Simulation summary

Calculations on the IrO₂ (101) surface (P4₂/mnm, #136) (10.3 Å thick layer) with LDA yield a work function φ of 5.62 eV.

With HSE06, we obtain for the (100) surface of Ca2Pd2Ge (C2/c) (9.4 Å film) a work function φ of 2.92 eV.

Calculations on Ag substituting for Mn in a sheet of Ca2MnI6 (1 in 4) with r2SCAN yield a work function φ of 6.42 eV.

With r2SCAN+SOC, we obtain for the (110) surface of NbCuAl (I4mm) (8.1 Å film) a work function φ of 4.32 eV.

Calculations on the Ti₂Sn (001) surface (I4/mmm, #139) (13.5 Å thick layer) with HSE06 yield a work function φ of 3.76 eV.

Calculations on the (110) surface of SnCoGe (F-43m) (14.5 Å film) with PBEsol yield a work function φ of 4.58 eV.

Calculations on the Rh₇Pt₂ (0001) surface (P3̄1m, #162) (13.2 Å thick layer) with mBEEF yield a work function φ of 5.18 eV.

With vdW-DF-cx, we obtain for the Mg₃ZnAl₃Ge₂ (101̄0) surface (P6̄2m, #189) (5.8 Å thick layer) a work function φ of 4.26 eV.

With HSE06, we obtain for a (101̄0) thin film of Sc₂InN (about 14 Å thick, orientation given in the ordered crystal's axes, with thallium in place of the outermost indium) a work function φ of 3.33 eV.

Calculations on a (010) thin film of Pt₅In (~8 Å slab cut parallel to {110} of the cubic parent structure, with Au occupying the outermost Pt sites) with MS-PBEl yield a work function φ of 4.99 eV.

With HSE06, we obtain for the TiMo₂Ga₂ (101) surface (P4/mbm, #127) (9.1 Å thick layer) (remark: doubtful: the cells may differ in a second way, such as a distortion that only some of them made, so their differences needn't come from the stated change) a work function φ of 3.87 eV.

With PBEsol, we obtain for the Ba₂MgAu₆Al (112̄0) surface (R3̄m, #166) (10.3 Å thick layer) a work function φ of 4.04 eV.

With WC, we obtain for a (101) thin film of BaRu₂As₂ (about 8 Å thick, orientation given in the ordered crystal's axes, with phosphorus in place of the outermost arsenic) a work function φ of 4.04 eV.

With PBEsol, we obtain for the CuIn₂Sb₂ (001) surface (P2₁/c, #14) (5.6 Å thick layer) (remark: doubtful) a work function φ of 3.98 eV.

Calculations on the Pd₄Au₃ (010) surface (Immm, #71) (9.9 Å thick layer) with PBEsol yield a work function φ of 5.32 eV.

Calculations on the TiNb₂Si₂ (100) surface (P4/mbm, #127) (10.0 Å thick layer) with r2SCAN yield a work function φ of 4.03 eV.

With LDA, we obtain for a (100) film of HfAu4Ga (about 7 Å thick ({110} on the underlying tetragonal axes), with Ni for the outermost Au) a work function φ of 4.27 eV.

With LDA, we obtain for the (001) surface of Cr4SnS8 (F-43m) (15.0 Å film) a work function φ of 5.22 eV.

With PBEsol, we obtain for a (110) thin film of Au₂Al (roughly 8 Å in thickness, outermost Al sites occupied by Ga) a work function φ of 4.69 eV.

With HSE06, we obtain for the Hf₂CSe (112̄0) surface (R3m, #160) (6.8 Å thick layer) a work function φ of 3.77 eV.

With BEEF-vdW, we obtain for the Zr₃RhPd₂Al₃ (101̄0) surface (P6̄2m, #189) (18.5 Å thick layer) a work function φ of 3.90 eV.

With r2SCAN+SOC, we obtain for the NaZr₂AsTe₂ (112̄0) surface (R3̄m, #166) (5.9 Å thick layer) a work function φ of 4.01 eV.

Calculations on the ScAgZnAl (110) surface (F4̄3m, #216) (9.1 Å thick layer) with HSE06 yield a work function φ of 4.17 eV.

Calculations on the YScIr (101̄0) surface (P6̄2m, #189) (18.3 Å thick layer) with HSE06 yield a work function φ of 2.90 eV.

Calculations on the Hf₂PtGa₂ (100) surface (C2/m, #12) (9.0 Å thick layer) with WC yield a work function φ of 4.26 eV.

With BEEF-vdW, we obtain for a (100) thin film of Cr₅Mn (~13 Å slab cut parallel to the {100} planes of the cubic parent structure) (remark: doubtful) a work function φ of 4.01 eV.

Calculations on the Rh₃BSn (101) surface (P4/mbm, #127) (10.2 Å thick layer) with PBEsol yield a work function φ of 4.48 eV.

Calculations on the Ag₂Cu₃ (101̄1) surface (R3̄m, #166) (9.4 Å thick layer) with HSE06 yield a work function φ of 4.19 eV.

Calculations on the Mg₃La₃IrPd₂ (101̄0) surface (P6̄2m, #189) (19.4 Å thick layer) with r2SCAN yield a work function φ of 2.76 eV.

Calculations on a (010) film of Zr2O (about 8 Å thick, with Ti for the outermost Zr) with r2SCAN yield a work function φ of 3.43 eV.

With r2SCAN+SOC, we obtain for the (100) surface of WAlO4 (Cmmm) (6.3 Å film) a work function φ of 7.05 eV.

With vdW-DF3-opt1, we obtain for a (001) thin film of Cu₃Sn (roughly 10 Å in thickness, outermost Sn sites occupied by In) a work function φ of 4.53 eV.